DFT results

dielectric-dependent r2SCAN hybrid on r2SCAN geometries predicts that Ga on Si's site at the 30° Shockley partial in Si (space group Fd-3m) (Burgers vector 1/6⟨112⟩, line along ⟨110⟩, glide plane (111), core structure: glide set, with its core atoms paired along the line, one defect per 15.4 Å of line) (remark: the same calculation in r2SCAN missed its lab check) has a binding energy to the dislocation (positive if they attract, charge -1) of 0.25 eV.